DFT results

When MgPb₃Sn₂Se₆ (magnesium lead tin selenide) in No. 156 (+1% uniaxial strain along [11-20]) is calculated with HSE06, the computed direct gap Eg,dir is 0.391 eV.

When ZrNiSi₃ (zirconium nickel silicide) in No. 65 is calculated with PBEsol, the formation energy from the elements is -0.71 eV/atom.

We ran WC on YMnCuP2 in I-4m2 (remark: not the ground state) and found that its electronic density of states near the Fermi level (within about 0.2 eV) is 0.570 states/eV per atom, its near-EF spin polarization is -33.80 %, its largest local spin magnetic moment μ_spin is 1.550 μB, its MAE (positive for easy axis) is -0.007 meV/atom, its Ku is -0.083 MJ/m³ and its atomic orbital magnetic moment (most magnetic element) is 0.042 μB.

When In₂Al₅As₄P₃ in No. 160 is calculated with N12, the computed direct gap Eg,dir is 1.059 eV.

When La₂Cr₃Si (lanthanum chromium silicide) in No. 194 is calculated with MACE-MPA-0 (machine-learned potential), the formation energy from the elements is 0.14 eV/atom.

We ran LDA on HfRuGe in Pnma and found that its electronic density of states near the Fermi level (within about 0.4 eV) is 0.455 states/eV per atom.

We ran LDA on Ba₂SrY₃Ag₃In₃ in No. 44 (remark: doubtful: it includes the strain energy of another functional's geometry) and found that its formation energy from the elements is -0.25 eV/atom.

We ran HSE06 on YbPt2 in Fd-3m (remark: 4f levels left out) and found that its computed band gap Eg is 0.00 eV.